Task: estimate the LAK on r2SCAN geometries result for GaAlAs2 (P-4m2) with Cd on 6.25% of the Ga sites (6.8×10²⁰ cm⁻³) (ordered alloy, periodic array of neutral dopants, at the undoped r2SCAN lattice, no spin-orbit coupling) (remark: not checked against measurements).
Answer: penetration of the Fermi level into the valence band 0.175 eV and depth of the Fermi level below the CBM 1.923 eV

Task: estimate the LAK on r2SCAN geometries result for Si3Ge:Be (P-4m2, [Be] = 7.5×10²⁰ cm⁻³, 6.25% of Ge sites) (ordered alloy, neutral dopants in a periodic supercell, undoped r2SCAN lattice parameters, without SOC) (remark: not checked against measurements).
Answer: E_V − E_F (undoped host with the same number of holes in jellium) 0.419 eV